DFT results

wurtzite gallium nitride, P_N–Ca_Ga center, charge +1
functional: r2SCAN
remark: such values missed their lab check
initial-state ΔBE(N 1s) vs. defect-free crystal (single atom at r = 2.9 Å from defect center): -0.59 eV
initial-state N 1s core-level binding-energy shift relative to the perfect crystal (single atom 3.0 Å from the defect center, lower value of the 2 inequivalent sites at that distance): -0.64 eV
initial-state N 1s core-level binding energy shift relative to the pristine crystal for an atom 3.0 Å from the defect center (higher value of 2 inequivalent site types at that distance): 1.63 eV
initial-state N 1s core-level binding-energy shift relative to the perfect crystal (single atom 3.1 Å from the defect center, lower value of the 2 inequivalent sites at that distance): -0.73 eV
initial-state N 1s core-level binding energy shift relative to the pristine crystal for an atom 3.1 Å from the defect center (higher value of 2 inequivalent site types at that distance): 0.62 eV
initial-state N 1s core-level binding-energy shift relative to the perfect crystal, averaged over 2 atoms 3.6 Å from the defect center: 0.27 eV